Computed values

Ti₂ZrPb₃O₉ (Pm), Fe-for-Ti substitution (6-fold site), 1 out of 4 / PBE+U (remark: doubtful) / calculated largest gap near E_F: 1.016 eV